According to optB88-vdW//rev-vdW-DF2, adsorbed Al(C₂H₅)F on the Al-terminated ZrAl₃(110) slab in the D0₂₃ structure (remark: the same calculation in rev-vdW-DF2 missed its lab check) has a formation energy (against Al(s), CH4(g), HF(g) and H2(g)) of -1.39 eV. According to r2SCAN, O interstitial near the o-Hf₀.₅Zr₀.₅O₂(100)/a-SiO₂ interface (1.2 Å into the amorphous SiO2 from interface 1, bonded to 1 O + 1 Si at charge +2, bonded to 1 Hf + 1 Si at charge -2, Fermi level at the VBM of orthorhombic Hf0.5Zr0.5O2, against O2 molecules) (remark: one site in one model; not checked against measurements) has a formation energy (charge 0) of 0.86 eV and a formation energy (charge -1) of 2.60 eV. At the HSE06 level, an O vacancy near the interface of amorphous Al2O3 on amorphous SiO2 (4.7 Å into the amorphous SiO2 from interface 1, at a site bonded to 2 Si, Fermi level at the VBM of amorphous Al2O3, against O2 molecules) (remark: one site in one model; its rebonding leaves an atom further out short of a bond; not checked against measurements) shows a formation energy (charge +2) of 0.85 eV. At the rev-vdW-DF2 level, adsorbed cyclo-CCHCH(O)CHCH on the (100) surface of rhodium (remark: this method missed its lab check) shows a formation energy (against H2O(g), CH4(g) and H2(g)) of 5.16 eV. According to r2SCAN, near-interfacial H_i defect in an a-HfO₂/a-In₂O₃ stack (2.1 Å into the amorphous HfO₂ from interface 1, bonded to 1 O in charge +1 and to 2 Hf + 1 In in charge -1, EF at the VBM of amorphous In₂O₃, vs. H₂ molecules) (remark: one site in one model; not converged with the cell's size; its depth differs with its charge; not checked against measurements) has a formation energy (charge -1) of 3.23 eV. According to r2SCAN, self-trapped holes (a peroxide at charge +2) in amorphous In-Ga-Zn oxide (In:Ga:Zn = 1:1:2) (on atoms within a few Å of an O site at the top of the valence band, originally bonded to Zn at 1.95 Å, Zn at 2.02 Å, In at 2.12 Å, In at 2.35 Å, Fermi level at the conduction band minimum, against the perfect film) (remark: a learned potential made the glass; not checked against measurements, and a related check on crystals missed; one site in one model) has a formation energy (charge +2) of 2.86 eV. At the r2SCAN+rVV10//rev-vdW-DF2 level, atomic N on mixed-terminated (Al/Ni) NiAl(110) precovered with 7.5 Al(CH₃) species per nm² (simulation cell of 0.94 nm² in the surface plane) (remark: the same calculation in rev-vdW-DF2 missed its lab check on clean surfaces) shows a formation energy (against NH3(g) and H2(g)) of 1.24 eV and a change in adsorption energy from the clean surface (positive if weaker) of 0.80 eV. At the rev-vdW-DF2 level, SiH₃ adsorbed on Si-terminated IrSi(011) (axes b < a < c) precovered with 15.3 Si per nm² (simulation cell of 1.57 nm² in the surface plane) (remark: this method missed its lab check on clean surfaces; the layer is metastable) shows a formation energy (against SiH4(g) and H2(g)) of -0.93 eV. According to HISS, near-interface V_N, SiO₂ on the polar faces of GaN (1.3 Å into the GaN from interface 1, the Ga face, (0001), of GaN against SiO2, at a site bonded to 4 Ga, Fermi level at the VBM of GaN, against N2 molecules) (remark: one site in one model; the defect moves or rebonds away from this site; includes a wider rearrangement of the stack; a lower state of another sort isn't counted; not converged with the cell's size; not checked against measurements) has a formation energy (charge +3) of -4.47 eV. According to RPBE//rev-vdW-DF2, atomic H adsorbed on Ru/Si-terminated CsCl-type RuSi(110) precovered with 6.2 CO per nm² (simulation cell of 0.97 nm² in the surface plane) (remark: the same calculation in rev-vdW-DF2 missed its lab check on clean surfaces) has a formation energy (against H2(g)) of -0.01 eV and a change in adsorption energy from the clean surface (positive if weaker) of 0.09 eV. At the r2SCAN+rVV10 level, the O interstitial near the amorphous SiO₂/monolayer MoS₂ interface (0.2 Å into the monolayer MoS2 from interface 1, bonded to 1 S at charge 0, bonded to 1 S at charge -2, Fermi level at the VBM of monolayer MoS2, against O2 molecules) (remark: one site in one model; a charge may be bound only by the small cell; not checked against measurements) shows a formation energy (charge -1) of 1.15 eV. According to rev-vdW-DF2, PH on the Al/Ru-terminated (110) surface of RuAl (remark: this method missed its lab check) has a formation energy (against PH3(g) and H2(g)) of -1.77 eV. At the RPBE//rev-vdW-DF2 level, SiH/Mo₃Si(110) (Si-terminated, Si precoverage 14.8 nm⁻²) (simulation cell of 1.35 nm² in the surface plane) (remark: the same calculation in rev-vdW-DF2 missed its lab check on clean surfaces; an adsorbed state may be short-lived; the layer has a lower arrangement that the search missed) shows a formation energy (against SiH4(g) and H2(g)) of 0.34 eV and a change in adsorption energy from the clean surface (positive if weaker) of 0.72 eV. According to HISS, an extra oxygen atom in an interstitial position near the SiO₂/SiC(11̄00) boundary (4H polytype) (5.5 Å into the 4H-SiC from interface 2, bonded to 1 C + 1 Si at charge 0, bonded to 4 Si at charge -2, Fermi level at the VBM of 4H-SiC, against O2 molecules) (remark: one site in one model; not checked against measurements) has a formation energy (charge 0) of 1.05 eV and a formation energy (charge -1) of 5.04 eV. According to HSE06, the As_Al substitutional defect near the Al₂O₃/In₀.₅Ga₀.₅As(001) interface (cation-terminated In₀.₅Ga₀.₅As face) (2.1 Å into the amorphous Al2O3 from interface 1, the upper cation-terminated (001) face of In0.5Ga0.5As against Al2O3, at a site bonded to 6 O, Fermi level at the VBM of In0.5Ga0.5As, against grey As and fcc Al) (remark: one site in one model; includes a wider rearrangement of the stack; not converged with the cell's size; a hybrid's energy for a metal is a doubtful reference; not checked against measurements) has a formation energy (charge 0) of 5.62 eV. At the RPBE//rev-vdW-DF2 level, CCF₂ adsorbed on the Ir(100) surface (remark: the same calculation in rev-vdW-DF2 missed its lab check) shows a formation energy (against CH4(g), HF(g) and H2(g)) of 3.87 eV. At the RPBE//rev-vdW-DF2 level, CH3CHC adsorbed on Al/Cu-terminated η2-CuAl(001) (axes b < c < a) (remark: the same calculation in rev-vdW-DF2 missed its lab check) shows a formation energy (against CH4(g) and H2(g)) of 3.89 eV. According to r2SCAN, an interstitial O atom near the interface of a SiO₂ layer on Si(111) (0.6 Å into the Si from interface 1, bonded to 2 Si at charge 0 and to 2 Si at charge -2, EF at the Si VBM, vs. O₂ molecules) (remark: one site in one model; its rebonding leaves an atom further out short of a bond; not checked against measurements) has a formation energy (charge -1) of -0.72 eV. At the HISS level, a germanium vacancy close to the Ge(001)/HfO₂ interface (interface 1, upper Ge (001) face/HfO₂, 7.5 Å on the Ge side, 4 Ge coordination at the site, EF = EV of Ge, vs. Ge) (remark: one site in one model; not converged with the cell's size; not checked against measurements) shows a formation energy (charge -1) of 4.01 eV and a formation energy (charge -2) of 4.53 eV. At the RPBE//rev-vdW-DF2 level, SiCH₃ at Ni-terminated Ni₂Si(100) (δ phase, b < a < c axis convention) precovered by 2.9 PF₃ per nm² (simulation cell of 1.05 nm² in the surface plane) (remark: the same calculation in rev-vdW-DF2 missed its lab check on clean surfaces) shows a formation energy (against CH4(g), SiH4(g) and H2(g)) of -0.06 eV and a change in adsorption energy from the clean surface (positive if weaker) of 0.22 eV. At the HSE06 level, fluorine incorporated in place of oxygen in an amorphous In-Zn-O network (In-to-Zn ratio of 1 to 1) (O site, original bond lengths 1.97 Å (Zn) and 2.17, 2.17, 2.22 Å (In), Fermi energy at the CBM, relative to ½F₂ and ½O₂) (remark: a learned potential made the glass; not checked against measurements; one site in one model) shows a formation energy (charge +1) of -1.99 eV. According to rev-vdW-DF2, CH₃CHI(ads) on PF₃-precovered Mo(110) with a PF₃ areal density of 3.6 × 10^14 cm⁻² (simulation cell of 1.12 nm² in the surface plane) (remark: this method missed its lab check on clean surfaces) has a formation energy (against CH4(g), HI(g) and H2(g)) of 1.90 eV. According to r2SCAN+rVV10//rev-vdW-DF2, SiH₂Cl on the Si-terminated RhSi(011) surface (MnP type, axes b < a < c) with a precoverage of 12.6 Si per nm² (simulation cell of 1.58 nm² in the surface plane) (remark: the same calculation in rev-vdW-DF2 missed its lab check on clean surfaces; the search may have missed a lower arrangement of the layer) has a formation energy (against SiH4(g), HCl(g) and H2(g)) of -1.62 eV. According to optB88-vdW//rev-vdW-DF2, CH₃O(ads) on CH₂CHCH₂-precovered Ru(0001) with a CH₂CHCH₂ areal density of 2.9 × 10^14 cm⁻² (simulation cell of 1.02 nm² in the surface plane) (remark: the same calculation in rev-vdW-DF2 missed its lab check on clean surfaces) has a formation energy (against CH4(g), H2O(g) and H2(g)) of 0.40 eV and a change in adsorption energy from the clean surface (positive if weaker) of 0.13 eV.